Compound	Space group	System	Theory	Remark	Result
4H-silicon carbide	P6_3mc	Ga_Si-O_C associate, in its lowest form at each charge	HSE06	not checked against measurements	transition level above the valence band top at a hydrostatic volume change of -1.5% (0/-1) 2.974 eV; transition level above the valence band top at a hydrostatic volume change of +1.5% (0/-1) 2.897 eV; transition level above the valence band top at +2% biaxial strain in the (001) plane (0/-1) 2.804 eV; transition level above the valence band top at -1% strain under uniaxial stress along [100] in the most favourable orientation (0/-1) 2.797 eV; transition level above the valence band top at +1% strain under uniaxial stress along [100] in the most favourable orientation (0/-1) 2.851 eV
wurtzite GaN	P63mc	Ca on Ga's site next to Fe on Ga's site, in its lowest form at each charge	HSE06	not checked against measurements	transition level above the valence band top at a hydrostatic volume change of -1.5% (+1/0) 0.065 eV; transition level above the valence band top at a hydrostatic volume change of +1.5% (+1/0) 0.094 eV; transition level above the valence band top at -2% biaxial strain in the (001) plane (+1/0) 0.004 eV; transition level above the valence band top at +2% biaxial strain in the (001) plane (+1/0) 0.055 eV; transition level above the valence band top at -1% strain under uniaxial stress along [100] in the most favourable orientation (+1/0) 0.030 eV; transition level above the valence band top at +1% strain under uniaxial stress along [100] in the most favourable orientation (+1/0) 0.063 eV